Calculated properties

crystal & case & functional & Hirshfeld charge q(Te) [e] & least positive Hirshfeld charge on one isopropoxo ligand [e] & most positive Hirshfeld charge on one isopropoxo ligand [e] & spin population (Hirshfeld) of the tellurium atom & lowest Hirshfeld spin population on one isopropoxo ligand & highest Hirshfeld spin population on one isopropoxo ligand \\
\hline
gaseous Te(OiPr)2⁺ & doublet, cation of: diisopropoxotellurium & ωB97X-D3(BJ) & 0.80 & 0.09 & 0.11 & 0.70 & 0.14 & 0.16 \\